With r2SCAN, we obtain for Sr4CuFe3O12 [Im-3m] a ρ of 5.75 g cm⁻³, an E_compound − E_competing phases of 12 meV per atom, an E_coh of 5.07 eV per atom and a DOS at the Fermi level of 0.20 per eV per atom.